LiZnGe3 (Pmc21), temperature: 1200, phases: melt | r2SCAN | density of the melt at 1200 K, by ab initio dynamics: 4.57 g/cm³ | density of states at the Fermi level of the melt at 1200 K, by ab initio dynamics: 0.35 per eV and atom